Calculated properties

As$_2$Se$_3$ glass, reaction As-Se + HF → As-F + H-Se of one molecule with one As-Se bond, molecule-free starting geometry, one bond chosen for a low-lying saddle point: length 2.41 Å, target As attached to 3 Se, departing Se attached to 2 As at 89° relative to the bond; r²SCAN+rVV10 (remark: a learned potential made the glass); net charge on the attacked As by Bader partitioning: 0.52 e; Bader charge on the leaving Se atom: -0.36 e